DFT results

1. MgAgF4 [P21/c], (001) surface, 13.5 Å film: HSE06 WF 7.4 eV
2. PtSSe, sheet: r2SCAN+SOC (remark: doubtful) electron affinity χ 4.9 eV
3. Au₄Ag₅In, (100) film, approximately 7 Å thick, indexed in the ordered unit cell, with Cu on the outermost Ag sites: HSE06 calculated band gap E_g 0.0 eV
4. Hf₃Zn₃N [Fd-3m], N-site Se, 1 in every 4 substituted: r²SCAN DOS within ~0.4 eV of E_F 0.532 states/eV per atom
5. SnSe (stannous selenide), (110) film, ~8 Å thick: LAK valence band maximum below the vacuum level 4.6 eV
6. LaCoNi [P-6m2], neutral Co-on-La antisite, 24-atom cell, chemical potentials of the pure elements: MACE-MPA-0 (machine-learned potential) formation energy 3.8 eV
7. rock-salt titanium(IV) carbide [Fm-3m], Ti-site Ge, 1 in every 16 substituted: PBEsol DOS within ~0.4 eV of E_F 0.182 states/eV per atom
8. LiSrBi [Pnma], neutral Bi-on-Sr antisite, 24-atom cell: r²SCAN mean outward displacement of first-shell atoms from the defect site -0.082 Å, maximum change in position of a host atom 1.020 Å